DFT results

GaAl3N4 in Amm2 was studied in r²SCAN, where its lowest optical phonon at the zone centre (negative if imaginary) equals 178.4 cm⁻¹, its mean lattice thermal conductivity at 300 K equals 131.5 W/(m K) and its mean lattice thermal conductivity at 300 K with a single isotope of each element equals 137.4 W/(m K).